r2SCAN gives breithauptite (NiSb) [P63/mmc] a hyperbolic bandwidth of 0.00 eV and an average interband ε₂ between 800 and 2500 nm of 28. r2SCAN predicts that ZnAgMg [Immm] has a mean atoms-in-molecules (AIM) charge on Mg of 1.56 e, a mean atoms-in-molecules (AIM) charge on Ag of -1.09 e and a mean atoms-in-molecules (AIM) charge on Zn of -0.47 e.